Calculated properties

Formula	Symmetry	Case	Functional	Remark	Result
Mn4PrC4	P42/n, No. 86	-	GGA-PBE	4f levels left out	calculated lowest unoccupied minus highest occupied band energy on the Brillouin-zone sampling grid (can exceed the band gap, 0 if smaller than 0.1 eV) 0.00 eV
ordered Hf0.25Zr0.5Ti0.25O2	Pm, No. 6	-3% equibiaxial strain in (001)	GGA-PBEsol	-	longest Ti–X distance (X = first-shell neighbor) 1.989 Å; (001) out-of-plane strain 3.744 %
ScGeBi3Te7	P3m1, No. 156	-	r2SCAN+rVV10	-	unit cell dimension a 4.304 Å; lattice constant c 24.39 Å; mass per unit volume 6.948 g/cc; mean NN distance 3.000 Å
ordered Ba0.5Sr0.5ZrO3	P4/mmm, No. 123	-1.5% equibiaxial strain in (001)	r²SCAN	-	calculated lowest direct bandgap 4.053 eV
Al6NiCoRu	P3m1, No. 156	-	SevenNet-0 (machine-learned potential)	-	modulus of rigidity (Hill average) 27.34 GPa; aggregate Young's modulus Y (VRH) 76.38 GPa; single-crystal elastic constant C11 149.5 GPa; single-crystal elastic constant C12 106.9 GPa; single-crystal elastic constant C13 108.5 GPa; single-crystal elastic constant C33 165.7 GPa
CdMnTe2	P3m1	-	PBE+U	not the ground state	net magnetic moment μ 1.25 μB per atom
carbon	R-3m, No. 166	-1.6% equibiaxial strain in (0001)	LDA	-	lowest optical phonon frequency at Γ (imaginary shown as negative) 30.11 1/cm
Mg3ZnO4	Pm-3m	+0.75% shear strain between [001] and [110]	rigid-ion Morse (force field)	-	strain energy per atom 0.181 meV/atom; τ 0.821 GPa
ordered Mg0.5Zn0.5GeO3	R3, No. 146	[11-20] axis strained by -2.4%, remaining dimensions unchanged	PBE+D3(BJ)	-	calculated lowest direct bandgap 2.938 eV
ZrN	P63/mmc	-	optB88-vdW	doubtful	average band velocity magnitude at E_F 5.573 10⁵ m/s
ordered Zn0.5Cd0.5Cu2SiSe4	Pm, No. 6	-	GGA-PBE	-	harmonic mean of the directional hole effective masses 0.228 m_e
MoW6	Fmmm, No. 69	-0.75% uniaxial strain parallel to [010]	r2SCAN+rVV10	-	cell volume per atom 15.6 Å^3/atom
CdZn2CaO4	Pm, No. 6	-	GGA-PBEsol	-	mass per unit volume 5.292 g/cc; mean NN distance 2.035 Å; unit cell dimension a 4.910 Å; cell length b 3.521 Å; lattice constant c 6.302 Å; cell angle beta (conventional cell) 90.03 degrees
zirconium ditelluride	P-3m1, No. 164	under 3 GPa	PBE+D3(BJ)	-	bulk modulus B 53 GPa
HgInB2C2	P-3m1, No. 164	in the LiHgB2C2 lattice	LDA	-	near-Fermi-level density of states (DOS, window half-width ≈ 0.2 eV) 0.251 states/eV per atom
InSc2YN4	Cm, No. 8	-	PET-OMAD-S (machine-learned potential)	-	modulus of rigidity (Hill average) 110.4 GPa; aggregate Young's modulus Y (VRH) 274.6 GPa